Calculated properties

PrSbO4 in P21/c | r²SCAN | electron m* at 7° relative to the c axis: 0.43 m₀ | electron m* (∥ b): 0.47 m₀ | effective mass of conduction electrons along a direction inclined 7° to the reciprocal lattice vector a*: 0.57 m₀
Rb7RhO6 in Ibam | r²SCAN | Rh 4d contribution to N(EF) in states per eV per Rh atom: 1.33 | O 2p contribution to N(EF) in states per eV per O atom: 1.08
Sc3HfBi4 in Cmmm | r2SCAN+rVV10 | bulk elastic modulus: 72 GPa
Ag4SnSe5 in I4/m | r²SCAN | second-order elastic constant C16: 9.9 GPa
K2Pt(CN)4I2 in P21/c | HSE06 | computed electronic band gap: 2.30 eV
LaIr2GaP in P4/nmm | r²SCAN | E_form: -0.98 eV per atom
VCu2Au3 in P4/mmm | r²SCAN | largest magnetic moment from the spin density integrated over an atomic sphere: 2.12 μ_B
Y3Mg2RhIr2Zn in Amm2 | r²SCAN | ħω_p: 3.44 eV | Fermi velocity vF (rms): 4.34 ×10⁵ m/s | figure of merit ρ0λ: 19.7 ×10⁻¹⁶ Ω m² | minimum plasma frequency: 3.16 eV | largest intraband plasma frequency: 3.60 eV | product of resistivity and electron mean free path along the most favourable axis: 16.9 ×10⁻¹⁶ Ω m²
KSrLaBr6 in P-31c | HSE06 | computed lowest direct bandgap: 5.67 eV | computed energy gap including spin-orbit interaction: 5.48 eV | computed lowest direct bandgap including spin-orbit interaction: 5.61 eV
K2Ta3Cl9 in C2/m | r2SCAN+rVV10 | electron band mass: 3.50 m₀
Ba8Pd2PtIn in P2/m | r²SCAN | minimum Ba–Pt interatomic distance: 3.11 Å | minimum Ba–Pd interatomic distance: 3.19 Å | minimum Ba–In interatomic distance: 3.47 Å
Mg4In2Bi in I-42d | r²SCAN | computed energy gap including spin-orbit interaction: 0.00 eV
LaScB12 in P4/mmm | r²SCAN | spectral width of the hyperbolic regime: 0.00 eV | interband ε2 averaged over 800–2500 nm: 8.4
La6SiBi2Te3 in C2/m | r2SCAN+rVV10 | La 5d contribution to N(EF) in states per eV per La atom: 0.59 | La 4f contribution to N(EF) in states per eV per La atom: 0.084 | Si 3p contribution to N(EF) in states per eV per Si atom: 0.088 | Bi 6s contribution to N(EF) in states per eV per Bi atom: 0.002 | Bi 6p contribution to N(EF) in states per eV per Bi atom: 0.087 | Te 5s contribution to N(EF) in states per eV per Te atom: 0.002
RbLiHfSe3 in Cmcm | r2SCAN+rVV10 | minimum Li–Se interatomic distance: 2.43 Å | minimum Hf–Se interatomic distance: 2.70 Å | minimum Rb–Se interatomic distance: 3.40 Å
C6H16Cl4N4Pt in P21/c | r2SCAN+rVV10 | energy above the convex hull: 189 meV/atom | E_coh: 4.04 eV per atom | volumetric mass density: 2.41 g/cm^3 | formation enthalpy with spin-orbit coupling: -0.360 eV per atom
γ-CuI in F-43m | r2SCAN+rVV10 | electron band mass: 0.19 m₀; vs measured: electron mass = 0.3 m_e (from emission band temperature shift, exciton-electron collision emission)
Ir2ZnSn in I4/mmm | r²SCAN | Sn 5p orbital occupancy per atom: 2.9 | occupied Sn 5p band centre relative to EF: -5.05 eV
CaBr4 in P-1 | r2SCAN+rVV10 | electron effective mass me* at 8° to [11−1]: 0.31 m₀ | electron effective mass me* at 8° to [1−10]: 6.7 m₀ | electron effective mass me* at 7° to [101]: 20 m₀
C22H24N4O4Zn in P-1 | r2SCAN+rVV10 | valence-band separation Ev1 − Ev2: 0.12 eV
Sr3Ag3Sn8 in C2/m | r²SCAN | Sr 4d contribution to N(EF) in states per eV per Sr atom: 0.27 | Ag 4d contribution to N(EF) in states per eV per Ag atom: 0.045 | Sn 5s contribution to N(EF) in states per eV per Sn atom: 0.059 | Sn 5p contribution to N(EF) in states per eV per Sn atom: 0.33
RbBe2ScCl8 in R-3 | r2SCAN+rVV10 | electron eff. mass (ab plane): 5.7 m₀
ZnInCrSe4 in Imma | r²SCAN | normalized first moment of the occupied Cr 3d projected density of states about the VBM: -2.04 eV | Se 4p orbital occupancy per atom: 4.7 | normalized first moment of the occupied Se 4p projected density of states about the VBM: -2.47 eV
CuScSnS4 in Imma | r²SCAN | E_form: -1.08 eV per atom